DFT results

- AlCo$_2$Ta in Fm$\bar{3}$m, Sb$_{Ta}$ defect, 1 out of 8: DFT-r2SCAN lattice constant a 5.930 Å, mean distance from the doped site to its 8 nearest neighbours 2.582 Å, change in volume per atom 0.473 %